Simulation summary

We ran PBEsol on Hg3Al3S3IBr2 [P31m] and found that its m$_h$* (harmonic average over directions) is 0.180 m_0, its Hill shear modulus is 6.91 GPa, its aggregate Young's modulus Y (VRH) is 18.10 GPa, its frequency of the highest optical mode at Γ in the computed cell is 486.6 cm⁻¹ and its ν$_H$ is 0.310.

When Ga$_2$BaSe$_2$Te$_2$ [Cccm] is calculated with PBEsol (remark: doubtful: two programs disagree under PBEsol), the m$_h$* (harmonic average over directions) is 0.566 m_0.

When Ca4BiTeSBr [I-4m2] is calculated with PBEsol (remark: doubtful), the m$_h$* (harmonic average over directions) is 0.404 m_0.

When AlGaSe$_3$ [Cc] is calculated with r2SCAN+D3(BJ), the m$_h$* (harmonic average over directions) is 1.065 m_0.

When CsKAg2O4 [C2] is calculated with LDA (remark: doubtful: it relaxed to a cell whose proportions differ from the given one's by over 8%), the m$_h$* (harmonic average over directions) is 2.975 m_0, the Hill shear modulus is 11.91 GPa, the aggregate Young's modulus Y (VRH) is 31.96 GPa, the frequency of the highest optical mode at Γ in the computed cell is 600.1 cm⁻¹, the ν$_H$ is 0.342 and the polycrystalline longitudinal sound velocity is 3.325 km s⁻¹.

We ran AM05 on CdZnFr$_2$I$_6$ [P-3m1] and found that its m$_h$* (harmonic average over directions) is 0.854 m_0.

We ran rVV10 on LuBr$_2$Cl [P1] and found that its m$_h$* (harmonic average over directions) is 0.976 m_0, its Hill shear modulus is 7.40 GPa, its aggregate Young's modulus Y (VRH) is 18.99 GPa and its ν$_H$ is 0.283.

When BaLi2Te2 [I4/mmm] is calculated with PBEsol, the m$_h$* (harmonic average over directions) is 0.446 m_0, the Hill shear modulus is 18.44 GPa, the aggregate Young's modulus Y (VRH) is 46.56 GPa, the C$_{11}$ is 68.16 GPa and the C$_{12}$ is 10.77 GPa.

We ran r2SCAN+D3(BJ)-ATM on ZnCdMgS$_3$ [Cm] and found that its m$_h$* (harmonic average over directions) is 0.537 m_0.

When RhAgCs$_2$Cl$_6$ [Fm-3m] is calculated with PBEsol, the m$_h$* (harmonic average over directions) is 2.795 m_0, the Hill shear modulus is 15.21 GPa, the aggregate Young's modulus Y (VRH) is 40.29 GPa, the C$_{11}$ is 57.63 GPa and the C$_{12}$ is 28.51 GPa.

We ran PBEsol on CdNaCsTe$_2$ [I-4m2] and found that its m$_h$* (harmonic average over directions) is 0.342 m_0, its Hill shear modulus is 10.43 GPa, its aggregate Young's modulus Y (VRH) is 26.32 GPa, its C$_{11}$ is 38.76 GPa and its C$_{12}$ is 10.54 GPa.

When GaAlTe$_3$ [Cc] is calculated with r2SCAN, the m$_h$* (harmonic average over directions) is 0.682 m_0, the Hill shear modulus is 16.78 GPa, the aggregate Young's modulus Y (VRH) is 41.33 GPa, the frequency of the highest optical mode at Γ in the computed cell is 338.2 cm⁻¹, the enthalpy of mixing ΔH$_{mix}$ from the Imm2 end members Al$_2$Te$_3$ and Ga$_2$Te$_3$ is 1.741 meV/atom and the ν$_H$ is 0.231.

We ran BEEF-vdW on GaIn$_2$Cd$_3$As$_3$S$_3$ [Cm] (remark: doubtful: the gap is so narrow that the bands may be inverted) and found that its m$_h$* (harmonic average over directions) is 0.071 m_0.

We ran PBEsol on CaBaPBr [R-3m] (remark: doubtful) and found that its m$_h$* (harmonic average over directions) is 5.101 m_0.

We ran mTASK on Ga$_2$Ag$_2$STe$_3$ [C2] and found that its m$_h$* (harmonic average over directions) is 0.286 m_0.

When AlGaCdSeS$_2$Te [P1] is calculated with HISS (remark: doubtful), the m$_h$* (harmonic average over directions) is 0.958 m_0.

When HfO6SnZn2 [P21/c] is calculated with PBEsol, the m$_h$* (harmonic average over directions) is 1.385 m_0, the Hill shear modulus is 85.24 GPa, the aggregate Young's modulus Y (VRH) is 222.2 GPa, the frequency of the highest optical mode at Γ in the computed cell is 709.8 cm⁻¹, the ν$_H$ is 0.303 and the polycrystalline longitudinal sound velocity is 6.209 km s⁻¹.

When Pb$_4$Te$_2$Br$_3$Cl [Cm] is calculated with rVV10, the m$_h$* (harmonic average over directions) is 0.692 m_0, the Hill shear modulus is 11.31 GPa, the aggregate Young's modulus Y (VRH) is 29.29 GPa, the frequency of the highest optical mode at Γ in the computed cell is 149.1 cm⁻¹, the enthalpy of mixing ΔH$_{mix}$ from the R-3m end members Pb$_2$TeBr$_2$ and Pb$_2$TeCl$_2$ is 1.566 meV/atom and the ν$_H$ is 0.295.

When Rb2KNaPt2C4 [Cm] is calculated with r2SCAN+D3(BJ) (remark: doubtful), the m$_h$* (harmonic average over directions) is 0.486 m_0.

When Sn4RuP4 [P1] is calculated with r2SCAN, the m$_h$* (harmonic average over directions) is 0.992 m_0 and the frequency of the highest optical mode at Γ in the computed cell is 361.0 cm⁻¹.

We ran r2SCAN on CdBe$_2$SSe$_2$ [Cmc2$_1$] and found that its m$_h$* (harmonic average over directions) is 0.491 m_0.

We ran PBEsol on AuK$_2$As [Cmcm] (remark: doubtful) and found that its m$_h$* (harmonic average over directions) is 1.407 m_0.

When Y$_2$BaO$_4$ [Fd-3m] is calculated with PBEsol, the m$_h$* (harmonic average over directions) is 1.380 m_0, the Hill shear modulus is 34.02 GPa, the aggregate Young's modulus Y (VRH) is 92.72 GPa, the C$_{11}$ is 139.9 GPa, the C$_{12}$ is 99.09 GPa and the C$_{44}$ is 47.88 GPa. As measured, Y2BaO4 (orthorhombic, Pnma) has a Young's modulus of 108 GPa.

When PbCdLi$_2$O$_4$ [I-42m] is calculated with r2SCAN (remark: doubtful: it relaxed to a cell whose proportions differ from the given one's by over 8%), the m$_h$* (harmonic average over directions) is 2.615 m_0.

We ran PBEsol+D3(BJ) on Mg$_2$NaRbP$_2$ [P4mm] and found that its m$_h$* (harmonic average over directions) is 0.681 m_0.

We ran PBEsol on Al$_2$BeTe$_2$Se$_2$ [P1] and found that its m$_h$* (harmonic average over directions) is 0.350 m_0, its Hill shear modulus is 26.61 GPa, its aggregate Young's modulus Y (VRH) is 66.14 GPa, its frequency of the highest optical mode at Γ in the computed cell is 485.7 cm⁻¹, its enthalpy of mixing ΔH$_{mix}$ from the I-4 end members BeAl$_2$Te$_4$ and BeAl$_2$Se$_4$ is 15.19 meV/atom and its ν$_H$ is 0.243.

When Li3YAs2 [P-3m1] is calculated with r2SCAN, the m$_h$* (harmonic average over directions) is 0.286 m_0.

We ran PBEsol on LuSbO$_4$ [C2/c] (remark: doubtful: two programs disagree under PBEsol) and found that its m$_h$* (harmonic average over directions) is 3.126 m_0.

We ran TASK on K3NaS4Ti [P-43m] (remark: doubtful) and found that its m$_h$* (harmonic average over directions) is 6.429 m_0.

We ran BEEF-vdW on LiYPdSi [F-43m] and found that its m$_h$* (harmonic average over directions) is 0.246 m_0, its Hill shear modulus is 38.79 GPa, its aggregate Young's modulus Y (VRH) is 102.2 GPa, its C$_{11}$ is 126.8 GPa and its C$_{12}$ is 76.02 GPa.

We ran AK13 on GaAl4N5 [I4/m] and found that its m$_h$* (harmonic average over directions) is 0.629 m_0.

When BeMg4S3Te2 [R3m] is calculated with AM05, the m$_h$* (harmonic average over directions) is 0.480 m_0.